With HSE, we obtain for an antimony atom occupying a nitrogen lattice site in wurtzite aluminum nitride [P6_3mc] (charge -1, spin 1/2, about Cs symmetry, nucleus: N with 4 Al at 1.84 to 1.90 Å, 3.22 Å from the atom with the most spin) an isotropic ¹⁴N hyperfine coupling a of 31.9 MHz, an axial ¹⁴N hyperfine coupling b (A∥ = a + 2b) of 2.07 MHz, a quadrupole coupling eQVzz/h of ¹⁴N of -0.32 MHz, a field-gradient asymmetry η of 0.34, a net spin on the atom (in its Voronoi cell) of 0.059 electrons and a net s spin on the atom (in its PAW sphere) of 0.010 electrons.

With HSE, we obtain for Si on N's site next to Si on N's site in beta-Si3N4 [P63/m] (charge +1, spin 1/2, on the N site with 3 Si at a mean 1.73 Å and the N site with 3 Si at a mean 1.73 Å, about C3 symmetry, nucleus: N with 3 Si at 1.78 Å, 2.94 Å from the atom with the most spin) (remark: this charge is never the stable one) an isotropic ¹⁴N hyperfine coupling a of 6.67 MHz, an axial ¹⁴N hyperfine coupling b (A∥ = a + 2b) of 2.92 MHz, a quadrupole coupling eQVzz/h of ¹⁴N of -1.53 MHz, a field-gradient asymmetry η of 0.00, a net spin on the atom (in its Voronoi cell) of 0.055 electrons and a net s spin on the atom (in its PAW sphere) of 0.003 electrons.